{"compound": "CGa4Cl6O", "space_group": "R3m, #160", "system": "external pressure of 1 GPa", "method": "HSE06+D3", "calculated smallest direct gap [eV]": 3.689}